Calculated properties

Calculations on monoclinic Sb₅Te₄ [C2/m] with DFT-r2SCAN yield a heat of formation of -0.08 eV atom⁻¹.
Calculations on enargite-type Cu₃PSe₄ with DFT-r2SCAN yield a conduction-band density of states effective mass of 0.11 mₑ, a minimum directional electron effective mass of 0.11 mₑ, a heaviest principal electron mass of 0.16 mₑ, an energy separation to the next conduction band at the CBM of 0.45 eV, a valence-band DOS effective mass of 0.87 mₑ and a minimum eigenvalue of the hole effective-mass tensor of 0.35 mₑ.